DFT results

Formula; Space group; Case; Theory; Single-axis r.m.s. atomic displacement √⟨u²⟩ of Li at T = 298 K (r2SCAN with Hubbard U) [Å]
GeLiO4Sc; Pnma; element: Li; r²SCAN+U, harmonic; 0.171